Simulation summary

Calculations on the etch step (*Ge)2(*GeH)GeH + F2(g) → (*Ge)(*GeH)GeHF + *GeF (F2 breaking the Ge-Ge back bond) on Ge(100)-(2×1), with one H on each dimer atom (1.28 nm² cell) with HSE06-D3(BJ)//r²SCAN+rVV10 (remark: not checked against measurements) yield an energy of the product state with respect to the non-interacting reactants of -5.30 eV.